Simulation summary

compound & system & method & remark & shortest bond length Si-O [Å] & longest bond length Si-O [Å] \\
\hline
a-SiO$_{2}$ (4.1 Si-CH$_{3}$/nm²) & surface Si atom (bonded to 4 O; 2.1 Å below the surface's top heavy atom; one of 2 alike) & r2SCAN+rVV10 & one small patch, and a learned potential made the glass & 1.60 & 1.65 \\